Computed values

- orthorhombic Zr6WRh5 (Immm): r²SCAN N(E_F) 0.72 per eV per atom
- ZrPd8In2 (C2/m): r²SCAN N(E_F) 0.45 per eV per atom
- orthorhombic Ir3InB2 (Pmma): r²SCAN N(E_F) 0.29 per eV per atom
- hexagonal UIrGa (P-62m): r²SCAN N(E_F) 0.53 per eV per atom
- tetragonal ScTi2Co2 (I4/mmm): r²SCAN N(E_F) 0.58 per eV per atom
- tetragonal Co4Rh5 (I4/mmm): r²SCAN N(E_F) 0.80 per eV per atom
- tetragonal Sc5RhGa4 (P4/mmm): r²SCAN N(E_F) 0.46 per eV per atom
- orthorhombic Sr2Ni2In (Cmmm): r²SCAN N(E_F) 0.59 per eV per atom
- Sr5LaMg6 (Immm): r²SCAN N(E_F) 0.90 per eV per atom
- LaCu2Zn9 (I41/amd): r²SCAN N(E_F) 0.23 per eV per atom
- tetragonal Ca2RuAgN (P4/mmm): r²SCAN N(E_F) 0.39 per eV per atom
- monoclinic CrZn2 (C2/m): r²SCAN N(E_F) 0.29 per eV per atom